reaction CHCHCHCC* + O* → CCHCHCC* + OH* on the Mo(111) surface by RPBE//rev-vdW-DF2 → activation barrier from the separately adsorbed reactants 0.77 eV
the reaction CH3NC(CH2)O* + O* → CH3NC(CH)O* + OH* on Ru(10-11) by optB88-vdW//rev-vdW-DF2 (remark: the same calculation in rev-vdW-DF2 missed its lab check) → activation barrier from the separately adsorbed reactants 1.43 eV
the reaction CH3C(C)CH2* + O* → CH3C(C)CH* + OH* on W(110) by rev-vdW-DF2 (remark: this method missed its lab check) → activation barrier from the separately adsorbed reactants 1.25 eV
reaction MoO2Cl2* + SiH3* → MoO2Cl* + SiH3Cl* on Si-terminated hexagonal MoSi2(10-11) by optB88-vdW//rev-vdW-DF2 (remark: the same calculation in rev-vdW-DF2 missed its lab check; further bonds break past the saddle) → activation barrier from the separately adsorbed reactants 0.80 eV
the reaction ScCp2Cl* + AlI2* → ScCp2* + AlClI2* on Al/Sc-terminated Al3Sc(111) by rev-vdW-DF2 (remark: this method missed its lab check) → activation barrier from the separately adsorbed reactants 0.34 eV
step in which adsorbed RuCl4 and adsorbed AlCl2 react to give adsorbed AlCl3 and adsorbed RuCl3 on Al-terminated RuAl(100) by RPBE//rev-vdW-DF2 (remark: the saddle is only one stage's, and another may be higher; DFT didn't follow the whole path) → activation barrier from the separately adsorbed reactants 0.51 eV
reaction Rh(EtCp)* + H* → Rh* + EtCpH* on Rh(211), EtCpH: 1-ethylcyclopentadiene by rev-vdW-DF2 (remark: this method missed its lab check; the saddle is only one stage's, and another may be higher; DFT didn't follow the whole path; the saddle is mainly another motion than the bond's breaking) → activation barrier from the separately adsorbed reactants 1.11 eV
reaction Ir(MeCp)(cod)* + O* → Ir(MeCp)* + cyclo[CH(O)CH2CH2CHCHCH2CH2CH]* on Ir(211), cod: 1,5-cyclooctadiene by r2SCAN+rVV10//rev-vdW-DF2 (remark: the same calculation in rev-vdW-DF2 missed its lab check; a much lower path may exist) → activation barrier from the separately adsorbed reactants 3.29 eV
step in which adsorbed TaI5 and adsorbed AlCl3 react to give adsorbed AlCl3I and adsorbed TaI4 on Al-terminated Al3Ta(110) by r2SCAN+rVV10//rev-vdW-DF2 (remark: the same calculation in rev-vdW-DF2 missed its lab check; close to its periodic image, so may depend on the cell's size; further bonds break past the saddle) → activation barrier from the separately adsorbed reactants 0.68 eV
Langmuir–Hinshelwood step Zn(C2H5)(a) + H(a) → Zn(a) + C2H6(a) on the (0001) face of Co by optB88-vdW//rev-vdW-DF2 (remark: the same calculation in rev-vdW-DF2 missed its lab check) → activation barrier from the separately adsorbed reactants 1.56 eV
Me-amd* + H2O* → HMe-amd* + OH* on the Ni(111) surface, HMe-amd: N,N'-dimethylacetamidine, Me-amd: N,N'-dimethylacetamidinate by rev-vdW-DF2 (remark: this method missed its lab check) → activation barrier from the separately adsorbed reactants 0.22 eV
reaction Ti(N(CH3)2)2(NH)* + H* → Ti(N(CH3)2)(NH)* + HN(CH3)2* on N/Ti-terminated TiN(100) by RPBE//rev-vdW-DF2 (remark: the saddle is only one stage's, and another may be higher; DFT didn't follow the whole path) → activation barrier from the separately adsorbed reactants 1.18 eV